DFT results

non-crystalline InGaZnO$_{4}$ formed by cooling at 3 kelvin per picosecond, O atom (bonded to 1 In, 1 Ga and 1 Zn; 3.85 Å from the defect) at interstitial H (charge -1; as a hydroxyl; nearest metals Ga at 2.4 Å, Zn at 2.5 Å, Zn at 2.9 Å, Zn at 2.9 Å and Ga at 3.1 Å) / r²SCAN (remark: such values missed their lab check; a learned potential made the glass; metals trap two of the electrons, and in HSE06 such forms are almost never as stable as charge +1; the sign means little, as η is near 1) / ¹⁷O QCC (C_Q): 3.91 MHz / quadrupolar asymmetry parameter η$_{Q}$: 0.92
amorphous In-Ga-Zn oxide (In:Ga:Zn = 4:2:3), O atom (bonded to 2 In and 2 Ga; 3.70 Å from the defect) at an O vacancy holding one H (charge +1; as H on metal; the missing O was bonded to 3 In and 1 Zn; nearest metals In at 2.1 Å, In at 2.3 Å, Zn at 2.3 Å, In at 2.4 Å and Zn at 3.2 Å) / LAK on r²SCAN geometries (remark: such values missed their lab check; a learned potential made the glass) / ¹⁷O QCC (C_Q): 3.09 MHz
amorphous indium gallium zinc oxide with an atomic ratio of In:Ga:Zn = 10:1:1, O atom (bonded to 3 In at 2.05 to 2.21 Å), undefected host, quenched structure no. 1 / r²SCAN with semicore states (remark: such values missed their lab check; a learned potential made the glass) / ¹⁷O QCC (C_Q): 5.62 MHz
amorphous indium gallium zinc oxide with an atomic ratio of In:Ga:Zn = 3:1:2, O atom (bonded to 3 In and 1 Zn; 2.92 Å from the defect) at an O vacancy holding two H (charge 0; as two H on metals; the missing O was bonded to 2 In and 1 Ga; nearest metals In at 1.8 Å, Ga at 2.1 Å, In at 2.4 Å, Ga at 3.1 Å and Zn at 3.4 Å) / HSE06 on r²SCAN geometries (remark: such values missed their lab check; a learned potential made the glass; includes a lasting rearrangement of the glass) / ¹⁷O QCC (C_Q): 3.33 MHz
amorphous In-Ga oxide (In:Ga = 1:1), O atom (bonded to 3 In and 1 Ga; 3.01 Å from the defect) at interstitial H (charge +1; as a hydroxyl; nearest metals Ga at 2.4 Å, In at 2.6 Å, Ga at 2.9 Å, In at 3.0 Å and In at 3.2 Å) / LAK on r²SCAN geometries (remark: such values missed their lab check; a learned potential made the glass) / ¹⁷O QCC (C_Q): 2.04 MHz
amorphous indium gallium zinc oxide with an atomic ratio of In:Ga:Zn = 1:1:2, O atom (bonded to 1 In and 3 Zn; 3.52 Å from the defect) at interstitial H (charge +1; as a hydroxyl; nearest metals Zn at 2.3 Å, In at 2.5 Å, Zn at 2.6 Å, In at 2.7 Å and Zn at 3.2 Å) / r²SCAN (remark: such values missed their lab check; a learned potential made the glass) / ¹⁷O QCC (C_Q): 1.24 MHz / quadrupolar asymmetry parameter η$_{Q}$: 0.20
amorphous indium gallium zinc oxide with an atomic ratio of In:Ga:Zn = 2:2:1, O atom (bonded to 3 Zn at 1.87 to 1.93 Å), undefected host, quenched structure no. 2 / r²SCAN (remark: such values missed their lab check; a learned potential made the glass) / ¹⁷O QCC (C_Q): 4.75 MHz / quadrupolar asymmetry parameter η$_{Q}$: 0.40
amorphous In-Ga-Zn oxide (In:Ga:Zn = 2:1:2), O atom (bonded to 2 In and 2 Zn at 1.94 to 2.21 Å), defect-free, quenched sample 4 / r²SCAN (remark: such values missed their lab check; a learned potential made the glass; the sign means little, as η is near 1) / ¹⁷O QCC (C_Q): 2.29 MHz / quadrupolar asymmetry parameter η$_{Q}$: 0.90